Calculated properties

1. Si(111) surface capped with one H per outermost atom and then modified by adding HCl at an areal density of 1.7 nm⁻², recoil ejection of SiH2 from the surface, 6.658 eV center-of-mass recoil of SiH$_{2}$ along the outward normal, with its Si atom 0.93 Å below the highest atom and 2 Si-Si bonds to the substrate, cell area 1.15 nm², T = 0 K, one trajectory: r²SCAN molecular dynamics largest substrate-atom displacement u$_{max}$ at the instant the emitted SiH$_{2}$ gets clear 0.63 Å
2. H-terminated Si$_{0.5}$Ge$_{0.5}$(100)-(2×1) (one H per dimer atom), recoil ejection of GeH from the surface, kick along the outward normal to the group GeH as a whole, which has 2 Ge-Ge and 1 Ge-Si bonds to the surface and whose Ge lies 1.45 Å below the highest atom, 1.22 nm² cell at 0 K, one trajectory after a recoil of 8.735 eV: r²SCAN molecular dynamics largest substrate-atom displacement u$_{max}$ at the instant the emitted GeH gets clear 1.11 Å